| Compound | Symmetry | System | Method | Remark | Result |
|---|---|---|---|---|---|
| ordered In$_{0.5}$Al$_{0.5}$P$_{0.5}$Sb$_{0.5}$ | P2$_{1}$/m | - | mBEEF | doubtful: it includes the strain energy of another functional's geometry | formation energy -0.12 eV per atom |
| WMn$_{2}$Ni | P4/mmm | - | r²SCAN-L | - | magnetic moment 0.50 μB per atom |
| LiAlC$_{4}$N$_{4}$ | P-43m | - | HSE06 | - | theoretical band gap 7.67 eV |
| LaOsAl$_{4}$ | Pmma | - | rMS-RPBEl | - | theoretical band gap 0.00 eV |
| ZnTiO3 | Pnma | - | r2SCAN | - | onset of strong absorption (10 per μm) 3.000 eV; reflectance at 589 nm 21.61 %; refractive index at 589 nm 2.738; extinction coefficient at 589 nm 0.000; refractive index at 193 nm 2.090; extinction coefficient at 193 nm 1.106 |
| Hf2CN | C2/m | - | N12 | - | density of states within about 0.2 eV of the Fermi level 0.221 states/eV per atom |
| U2PN2 | P-3m1 | - | PBEsol | - | formation energy -1.37 eV per atom |
| ordered SnTiS$_{1.5}$Te$_{2.5}$ | P3m1 | - | optB88-vdW | - | formation energy -0.47 eV per atom |
| Y$_{2}$Pt$_{3}$Pd$_{3}$ | Pmmm | - | r2SCAN | - | volume 17.2 Å³ per atom |
| TaP (tantalum phosphide) | I4$_{1}$md | (100) biaxial strain, ε = +1.5% | r2SCAN | doubtful: two programs disagree under PBEsol | extinction coefficient at 589 nm 2.218 |
| GaCoF$_{6}$ | R-3 | - | PBEsol | - | volume 11.8 Å³ per atom |
| ordered Si$_{0.5}$Ge$_{0.5}$S$_{2}$ | P1 | - | MACE-MPA-0 (machine-learned potential) | - | formation energy -0.48 eV per atom |
| CoFeBi$_{2}$O$_{8}$ | Cmmm | - | r2SCAN | doubtful: the run may have ended in a false, metastable or unconverged electronic or spin state | formation energy -1.06 eV per atom |
| ordered Mg$_{0.2}$Cd$_{0.8}$S$_{0.6}$Se$_{0.4}$ | R3m | - | PBEsol | - | electron effective mass 0.11 electron masses |
| ordered PbSnS$_{0.5}$Te$_{1.5}$ | P4/mmm | - | PBEsol | - | formation energy -0.31 eV per atom |
| W$_{2}$VSnSe$_{8}$ | P3m1 | - | r²SCAN+rVV10 | - | formation energy -0.41 eV per atom |